r²SCAN gives ε-indium sulfide a conduction-band effective mass of 0.10 m_0.